DFT results

## CrCl3 in R-3c, rhombohedral, using the MoCl3 cell parameters
DFT (PBEsol) results
remark: without LO-TO splitting
highest zone-center phonon: 312 cm⁻¹